Calculations on the (010) surface of CuHg4Te5 (Imm2) with DFT-PBE yield a WF of 5.1 eV.
Calculations on the (100) surface of PtW (Pmma) with DFT-PBE yield a WF of 5.2 eV.